monoclinic HfO2 (P21/c), Co on Hf's site, charge +1, spin 1, about C1 symmetry, nucleus: O with 1 Co at 1.89 Å and 3 Hf at 2.18 to 2.30 Å, 1.89 Å from the atom with the most spin; HSE06 (remark: a lower, rearranged state exists; the ground state is unsure); Fermi contact hyperfine coupling a_iso of ¹⁷O: 4.35 MHz; ¹⁷O anisotropic HFCC A_aniso (A∥ = A_iso + 2A_aniso): 6.67 MHz; ¹⁷O CQ: -6.86 MHz; asymmetry parameter of the electric-field-gradient (EFG) tensor: 0.13; Voronoi spin population of the atom: -0.081 electrons; s-projected spin magnetization within the atom's PAW sphere: -0.002 electrons
low quartz (silica), pair made of Ge at the Si position and Al at the Si position, charge 0, spin 1/2, about C1 symmetry, nucleus: O with 1 Si at 1.59 Å and 1 Al at 1.69 Å, 2.72 Å from the atom with the most spin; DD-PBE0 on HSE06 geometries (remark: HSE06, which gave the structure, may spread the hole too far); Fermi contact hyperfine coupling a_iso of ¹⁷O: -2.28 MHz; ¹⁷O anisotropic HFCC A_aniso (A∥ = A_iso + 2A_aniso): -4.93 MHz; ¹⁷O CQ: -3.73 MHz; Voronoi spin population of the atom: 0.025 electrons
α-alumina (R-3c, No. 167), pair made of an O vacancy and C at the O position, charge +1, spin 1/2, about C1 symmetry, nucleus: O with 4 Al at 1.81 to 2.06 Å, 2.55 Å from the atom with the most spin; DD-PBE0 on HSE06 geometries; Fermi contact hyperfine coupling a_iso of ¹⁷O: -16.1 MHz; ¹⁷O anisotropic HFCC A_aniso (A∥ = A_iso + 2A_aniso): -4.18 MHz; ¹⁷O CQ: 2.43 MHz; Voronoi spin population of the atom: 0.022 electrons